| Compound | Symmetry | Theory | Result |
|---|---|---|---|
| Na₂USnS₄ | P2/m | HSE | theoretical min. direct gap 1.89 eV |
| ScIBr | P21/m | HSE | theoretical min. direct gap 0.65 eV; theoretical band gap with SOC 0.65 eV |
| CaRh₂Ga₉ | P6/mmm | r²SCAN | maximum ρλ over the transport axes 30.8 ×10⁻¹⁶ Ω m² |
| RbTl2PaTe4 | P2/m | r2SCAN + spin-orbit coupling | spin-splitting energy ΔE (VB) 0.00 meV; VB spin-splitting coefficient α 0.00 eV Å; conduction-band spin splitting 0.00 meV; spin-splitting strength α in the conduction band 0.00 eV Å |
| TiPd₆Sn | P4/mmm | r²SCAN | bulk modulus 180 GPa |
| MgZn₄Al | Immm | r²SCAN | CIELAB lightness L* 93; a* value -1; b* -2; chroma in the CIE L*a*b* colour space 2 |
| ZrAuZn₃ | P2₁/m | r²SCAN | occupation n_4d per Zr atom 3.7; barycentre of the filled part of the Zr 4d band referenced to the Fermi energy -1.92 eV; occupation n_5d per Au atom 9.7; barycentre of the filled part of the Au 5d band referenced to the Fermi energy -5.23 eV; occupation n_3d per Zn atom 10; barycentre of the filled part of the Zn 3d band referenced to the Fermi energy -7.65 eV |
| Hf₅NbN₆ | C2/m | r²SCAN | DOS at EF with SOC 0.26 per eV per atom; binding energy per atom relative to free atoms (SOC included) 7.21 eV atom⁻¹ |
| IrZn₂ | Pnma | r²SCAN | absorptive part of the interband relative permittivity at 0.5 eV 46; absorptive part of the interband relative permittivity at 0.75 eV 35; absorptive part of the interband relative permittivity at 1 eV 22; absorptive part of the interband relative permittivity at 1.25 eV 15; absorptive part of the interband relative permittivity at 1.5 eV 14; absorptive part of the interband relative permittivity at 2 eV 21 |
| ZrBi | P4/nmm | r2SCAN+rVV10 | DOS at EF with SOC 0.59 per eV per atom |
| Y₂HfO₅ | P2₁/c | r²SCAN | energy above the convex hull 97 meV/atom; atomization energy per atom 7.38 eV atom⁻¹; ρ_calc 6.85 g/cm^3; E_form (SOC) -3.776 eV atom⁻¹ |
| Ir₂Al₅ | P6₃/mmc | r²SCAN | unscreened intraband plasma energy 2.13 eV; minimum Drude plasma frequency over polarization directions 1.68 eV; position of the lowest plasmon resonance 19.88 eV; solar energy absorption of an opaque layer 51 %; light transmittance τv of a 10 nm layer 25 %; spectral width of the indefinite-permittivity range 0.00 eV |
| CaAg2Zn | Cmcm | r²SCAN | plasma frequency 5.08 eV; √⟨v_F²⟩ 7.43 ×10⁵ m/s; figure of merit ρ0λ 15.3 ×10⁻¹⁶ Ω m²; smallest principal plasma frequency 4.74 eV; highest plasma frequency ωp in any direction 5.54 eV; electrical resistivity times electron mean free path (ρ·λ) for transport along the best axis 12.5 ×10⁻¹⁶ Ω m² |
| MgNb₃Fe₈ | R3m | r²SCAN | spontaneous magnetization 1.13 T; spin polarization at EF 19 % |
| KPu₂O₇ | Cmmm | r²SCAN | Pu–O nearest-neighbor distance 1.82 Å; K–O nearest-neighbor distance 3.13 Å |
| Y₃In₃USe₈ | R3̄m | r2SCAN+rVV10 | absolute local spin moment on U including SOC 1.85 Bohr magnetons |